DFT results

## Mo(110), with half a layer of O in threefold hollows (2×1), reaction SiMe3(NMe2) → C5H14NSi* + H* (by C-H scission, on the surface's metal atoms; SiMe3(NMe2) = (dimethylamino)trimethylsilane), 1.12 nm² cell
r2SCAN+rVV10 results
C–H separation at the saddle point for the bond that breaks: 1.98 Å
lower bound on the saddle-point imaginary frequency: 345 cm-1
zero-point correction to the activation energy measured from the separated reactants: -0.11 eV